Computed values

Crystal & Space group & Case & Method & Remark & Result \\
\hline
gaseous RuH2Cl2 & - & - & r2SCAN-D4//ωB97X-D3(BJ) & the singlet is spin-contaminated, so the true gap may be twice this & singlet–triplet gap (ES − ET) 34.7 kJ/mol \\
monoclinic ZrO2 & P21/c & Ni atom occupying a Zr lattice site (NiZr), charge +1, spin 1/2, about C1 symmetry, nucleus: Zr with 7 O at 2.03 to 2.47 Å, 2.47 Å from the atom with the most spin & PBEsol on HSE06 geometries & hardly checked against measurements for such a metal; a lower, rearranged state exists; the isotropic part is numerically unsure by about 3 MHz; the isotropic part lacks core polarization & ⁹¹Zr Fermi contact term A_iso 5.17 MHz \\
initially bare Ir(100), after adsorbing 10.2 Br per nm² & - & reaction Br(g) → Br(surface), 1.18 nm² cell & rev-vdW-DF2//r2SCAN+rVV10 & r2SCAN+rVV10 missed its lab check & coverage-averaged reaction energy, 0 → this coverage -2.69 eV \\
layered hexagonal (held flat) AlN with Ca on 16.7% of the cation sites and Si on 16.7% of the cation sites & - & clamped to the wurtzite phase's (0001) plane at 0% biaxial strain, one quasi-random Al32Ca8Si8N48 cell & LDA & not checked against measurements & a-axis lattice parameter 3.162 Å; c-axis lattice constant 4.569 Å \\
non-crystalline Hf0.5Zr0.5O2 layer over a non-crystalline SiO2 underlayer & - & Zr atom (bonded to 5 O at 1.94 to 2.16 Å; 2.0 Å from the defect's centre; 1.3 Å into the amorphous Hf0.5Zr0.5O2 from the interface) at an O vacancy (charge +2; 0.3 Å into the amorphous Hf0.5Zr0.5O2 from the interface) in a stack & HSE06 ΔSCF & atoms' shifts narrowly missed their lab check; one small model of the interface; includes a wider rearrangement of the stack; atoms move off their sites & Zr 3d core-level shift relative to the same atom in the defect-free structure 1.08 eV \\
the gas-phase oxidative addition Rh(hfac)(CO) + HCl → RhH(hfac)Cl(CO) & - & hfac: hexafluoroacetylacetonate & PBE0-D3(BJ)//ωB97X-D3(BJ) & the same calculation in ωB97M-V missed its lab check on activation energies & 298 K enthalpy of the transition structure for elementary step 1 of 2 on the singlet PES relative to infinitely separated reactants -75.5 kJ/mol \\
an extra Sb atom in amorphous Al2O3 & - & charge +1, mean over cells & r2SCAN & a learned potential made the glass & distortion energy of the amorphous matrix at the saddle point for migration 5.52 eV \\
zircon (ZrSiO4) & - & complex of an Al atom occupying a Si lattice site and an O vacancy (AlSi–VO), charge +2, spin 1/2, about C1 symmetry, nucleus: Zr with 8 O at 2.10 to 2.28 Å, 2.24 Å from the atom with the most spin & HSE06 & the isotropic part is numerically unsure by about 3 MHz; the isotropic part lacks core polarization & ⁹¹Zr principal hyperfine coupling constant of smallest magnitude 8.66 MHz; intermediate-magnitude principal value of the ⁹¹Zr hyperfine tensor 8.97 MHz; largest-magnitude principal value of the ⁹¹Zr hyperfine tensor 9.57 MHz \\
alpha-MoO3 & Pnma & Se on O's site, on the 4c site with 1 Mo neighbours at a mean 1.67 Å, with the pure elements as reservoirs & HSE06 & not checked against measurements & midgap formation energy 2.40 eV; q minimizing the formation energy E_f(q) at EF = Eg/2 above the VBM 3 e; formation energy in the +4 charge state with the Fermi level at the valence band maximum -4.48 eV; formation energy in the +3 charge state with the Fermi level at the valence band maximum -2.88 eV; formation energy in the +2 charge state with the Fermi level at the valence band maximum -0.88 eV \\
chlorinated monoclinic HfO2(-111), with 9.2 Cl per nm² & - & reaction Hf(OH)* + 3 Cl* → Hf vacancy + HfCl3(OH)(g) at a top Hf atom (originally bonded to 4 O and 3 Cl), 1.31 nm² cell & HSE06-D3(BJ)//r2SCAN+rVV10 & not checked against measurements; a state may be metastable; includes the strain of a crowded layer; may include a rearrangement of the surface & etch product desorption energy 3.07 eV \\
F on N's site with added H near the interface of SiO2 on the polar faces of GaN & - & 3.2 Å into the GaN from interface 1, the Ga face, (0001), of GaN against SiO2 & HSE06 & one site in one model; a metastable level; its depth differs with its charge; this method missed its lab check & +2/+1 trap level above the GaN valence band edge 0.20 eV \\
surface step Al(CH3)2* + ZrI4* → Al(CH3)2I* + ZrI3* at the Al-terminated (110) facet of D0_23-type ZrAl3 & - & - & optB88-vdW//rev-vdW-DF2 & the same calculation in rev-vdW-DF2 missed its lab check; close to its periodic image, so may depend on the cell's size; only an estimate, as no saddle converged & Ea relative to separately adsorbed reactants 0.55 eV \\
AlN (P63mc) with C on 1.39% of the Al sites (6.7×10²⁰ cm⁻³) & - & periodic array of neutral dopants, at the undoped r2SCAN lattice, site symmetry m, no spin-orbit coupling & TASK on r2SCAN geometries & not checked against measurements; another form is close in energy, and other methods may prefer it & computed mean energy of the lowest minority-spin impurity band in the gap above the valence band edge 1.00 eV; computed bottom of the lowest-lying minority-spin impurity band within the bandgap, relative to the VBM 0.99 eV; computed lowest minority-spin in-gap IB top above the VBM 1.01 eV; occupation of the lowest in-gap minority-spin impurity band 100 %; C site-projected fraction of the lowest minority-channel impurity band in the gap 0.0 %; fraction of the lowest minority-spin in-gap impurity band localized on the neighbors of C 69 % \\
SnO2(110) (rutile, P4_2/mnm, clean surface) & - & etch step F2(g) → F (on 1 O) + F (on 1 Sn) (F2 breaking its F-F bond), 1.29 nm² cell & r2SCAN+rVV10 & sensitive to the slab's thickness & ZPE correction to the reaction energy (separated reactants → product) 0.05 eV \\
amorphous In-Ga-Zn-O (In:Ga:Zn = 4:1:1) & - & O atom (bonded to 3 In; 2.47 Å from the defect) at an O vacancy (charge +2; the missing O was bonded to 3 In and 1 Ga; nearest metals Ga at 2.3 Å, In at 2.6 Å, In at 2.6 Å, In at 2.6 Å and Zn at 2.7 Å) & LAK on r2SCAN geometries & such values missed their lab check; a learned potential made the glass & C_Q (e²qQ/h) of ¹⁷O 4.63 MHz \\
an O vacancy near the interface of nitrided SiO2 on the polar faces of 4H-SiC & - & 2.3 Å into the amorphous SiO2 from interface 1, the Si face, (0001), of 4H-SiC against nitrided SiO2, total charge +1, reaction: Si-H-Si → Si-Si + H on a nearby anion & r2SCAN + transition-state theory with a kT/h prefactor & one path at one site in one model; a higher saddle may be missing; not checked against measurements & common logarithm of the forward rate coefficient in s⁻¹, with zero-point correction, at 125 °C -21.9; common logarithm of the forward rate coefficient in s⁻¹, with zero-point correction, at 400 °C -7.5 \\
amorphous In-Zn oxide (In:Zn = 1:5) & - & O atom (bonded to 3 In and 1 Zn; 3.18 Å from the defect) at an O vacancy (charge +2; the missing O was bonded to 1 In and 3 Zn; nearest metals Zn at 2.0 Å, Zn at 2.2 Å, Zn at 2.5 Å, In at 2.6 Å and In at 3.3 Å) & HSE06 on r2SCAN geometries & such values missed their lab check; a learned potential made the glass & C_Q (e²qQ/h) of ¹⁷O 3.29 MHz \\
short-circuited Ag(111)/ZrO2(111)/Ag(111) capacitor with the film in the ferroelectric Pca2_1 phase & - & 6 cation planes thick, fcc Ag strained to fit the film, abrupt single-domain model, polarization counted from cubic fluorite & RPBE on r2SCAN+rVV10 geometries & the same calculation in r2SCAN+rVV10 missed its lab check; the electrode is strained by up to 6.2%; includes any change in the interface's bonding & change in electron Schottky barrier height on polarization reversal (P away from minus toward the electrode) 0.45 eV \\
gaseous ZrF(OH)2 & - & name: fluorodihydroxozirconium & G0W0@ωB97X-D3(BJ)//ωB97X-D3(BJ) & not checked against measurements & binding energy of the occupied level numbered 1 from the HOMO, degenerate sets counted once 6.9 eV; binding energy of the occupied level numbered 2 from the HOMO, degenerate sets counted once 12.1 eV; binding energy of the occupied level numbered 3 from the HOMO, degenerate sets counted once 12.5 eV; binding energy of the occupied level numbered 4 from the HOMO, degenerate sets counted once 14.2 eV; binding energy of the occupied level numbered 5 from the HOMO, degenerate sets counted once 14.7 eV; binding energy of the occupied level numbered 6 from the HOMO, degenerate sets counted once 16.7 eV \\
atomic N adsorbed on GaN(0001), with H on three in four of the top Ga atoms & - & coverage 0.95 per nm² & HSE06-D3//r2SCAN+rVV10 & not checked against measurements; the slab has an unscreened polarization field; at best metastable, as a reacted form is lower in r2SCAN+rVV10; a bond of the surface opens & Ead (negative values indicate attraction to the surface) -1.40 eV; adsorption energy E_ads, with ½ E(N2) as the adsorbate reference 3.51 eV \\
monoclinic Ga2O3 & - & complex of a Ca atom occupying a Ga lattice site and a Li interstitial defect (Ca(Ga)–Li(i)), charge 0, on the Ga site with 6 O at 1.94 to 2.07 Å, atom: Ca with 6 O at 2.16 to 2.33 Å, part of the defect & r2SCAN & - & ground-state q_Bader(Ca) 1.56 e \\
β-ZrF4 (-111) facet & - & ligand transfer F* + AlCl(CH3)2 → CH3* + AlFCl(CH3), which hands CH3 to a top Zr atom (originally bonded to 6 F), 1.80 nm² cell & rev-vdW-DF2//r2SCAN+rVV10 & r2SCAN+rVV10 missed its lab check on barriers; a higher saddle may lie on the way; a lower path may exist; the barrier may be largely the molecule's release from another site & intrinsic activation energy (relative to the adsorbed reactant) 0.58 eV; ETS relative to the separated reactants -0.45 eV; energy barrier of the back reaction from the adsorbed products 0.45 eV \\
Si2Cl6* dissociation into SiCl2SiCl3* and Cl* on Si-terminated C54 TiSi2(111) with 8.8 Si adatoms per nm² & - & 1.36 nm² cell & RPBE//rev-vdW-DF2 & DFT didn't follow the whole path; the reactant is unbound in this method, so this means little & ETS − EIS, with the adsorbed reactant as initial state 0.86 eV \\
a-GaZnO (Ga:Zn = 1:1) & - & O atom (bonded to 1 Ga and 3 Zn; 3.84 Å from the defect) at interstitial H (charge -1; as a hydroxyl; nearest metals Ga at 2.3 Å, Zn at 2.4 Å, Zn at 2.6 Å, Zn at 2.7 Å and Zn at 2.9 Å) & LAK on r2SCAN geometries & such values missed their lab check; a learned potential made the glass; metals trap two of the electrons & C_Q (e²qQ/h) of ¹⁷O -3.14 MHz \\